{"compound": "LaAg2PuO2Te2", "space_group": "P4mm, tetragonal", "method": "r2SCAN meta-GGA", "nearest-neighbour bond length d(Pu–O) [Å]": 2.37, "nearest-neighbour bond length d(La–O) [Å]": 2.41, "nearest-neighbour bond length d(Ag–Te) [Å]": 2.90}
{"compound": "Hf3ZrPd2", "space_group": "P4mm, tetragonal", "method": "r2SCAN meta-GGA", "imaginary part of the dielectric constant due to interband transitions at 0.5 eV": 31, "imaginary part of the dielectric constant due to interband transitions at 0.75 eV": 33, "imaginary part of the dielectric constant due to interband transitions at 1 eV": 31, "imaginary part of the dielectric constant due to interband transitions at 1.25 eV": 27, "imaginary part of the dielectric constant due to interband transitions at 1.5 eV": 25, "imaginary part of the dielectric constant due to interband transitions at 2 eV": 30}
{"compound": "Hg3BrF", "space_group": "Imm2, orthorhombic", "method": "r2SCAN+rVV10 shifted to the HSE06 gap", "na(589 nm)": 2.45, "n (E ∥ b, λ = 589 nm)": 3.66, "index of refraction for c-polarized light (589 nm)": 2.37}
{"compound": "bismuth selenide (Bi2Se3)", "space_group": "R-3c, rhombohedral", "method": "r2SCAN shifted to the HSE06 gap + SOC", "real part of the refractive index at 589 nm with the electric field perpendicular to c": 4.53, "index of refraction for c-polarized light (589 nm)": 4.35}
{"compound": "AgCu3Se2", "space_group": "C2/m", "method": "r2SCAN meta-GGA", "ε′(633 nm)": 11, "imaginary part of the relative permittivity at 633 nm": 12}
{"compound": "Ta4W3", "space_group": "R-3m", "method": "r2SCAN meta-GGA", "average Bader charge of Ta [e]": 0.43, "average Bader charge of W [e]": -0.57}
{"compound": "IrPtGa2", "space_group": "P4/mmm, tetragonal", "method": "r2SCAN meta-GGA", "DOS at the Fermi level [per eV per atom]": 0.25}
{"compound": "CaZn2Ge2", "space_group": "P4/nmm, tetragonal", "method": "r2SCAN meta-GGA", "imaginary part of the dielectric constant due to interband transitions at 0.5 eV": 23, "imaginary part of the dielectric constant due to interband transitions at 0.75 eV": 18, "imaginary part of the dielectric constant due to interband transitions at 1 eV": 12, "imaginary part of the dielectric constant due to interband transitions at 1.25 eV": 7.6, "imaginary part of the dielectric constant due to interband transitions at 1.5 eV": 7.0, "imaginary part of the dielectric constant due to interband transitions at 2 eV": 20}
{"compound": "Mg3GaN", "space_group": "Pm-3m, cubic", "method": "r2SCAN meta-GGA", "R at λ = 450 nm [%]": 31, "R at λ = 550 nm [%]": 58, "R at λ = 633 nm [%]": 79, "R at λ = 650 nm [%]": 79}
{"compound": "Cu5AuZn4", "space_group": "P4/mmm, tetragonal", "method": "r2SCAN meta-GGA", "nearest-neighbour bond length d(Cu–Zn) [Å]": 2.51, "nearest-neighbour bond length d(Cu–Au) [Å]": 2.68}
{"compound": "CaRh4B4", "space_group": "P42/n", "method": "r2SCAN meta-GGA", "unscreened intraband plasma energy [eV]": 3.14, "minimum unscreened ħω_p over polarizations [eV]": 1.91, "ħω of the lowest plasmon [eV]": 20.21, "solar-weighted absorptance of an optically thick sample [%]": 50, "visible transmittance T_vis at a film thickness of 10 nm [%]": 23, "width of the hyperbolic region [eV]": 0.09}
{"compound": "CaPtAl4Ge2", "space_group": "R-3m, rhombohedral", "method": "r2SCAN meta-GGA", "density of states at the Fermi energy including spin-orbit interaction [per eV per atom]": 0.29}
{"compound": "InSnO2F", "space_group": "P4mm, tetragonal", "method": "r2SCAN+rVV10", "average Bader charge of In [e]": 1.99, "average Bader charge of Sn [e]": 1.44, "average Bader charge of O [e]": -1.31, "average Bader charge of F [e]": -0.82}
{"compound": "Fe3Co3Ni2", "space_group": "Immm", "method": "r2SCAN meta-GGA", "ρλ along the worst axis [×10⁻¹⁶ Ω m²]": 11.2, "current spin polarization [%]": 88}
{"compound": "C49 titanium disilicide", "method": "r2SCAN meta-GGA", "ρλ along the worst axis [×10⁻¹⁶ Ω m²]": 41.5}
{"compound": "Y5Ge2B8", "space_group": "P4/mbm", "method": "r2SCAN meta-GGA", "imaginary part of the dielectric constant due to interband transitions at 3 eV": 11, "imaginary part of the dielectric constant due to interband transitions at 5 eV": 8.9}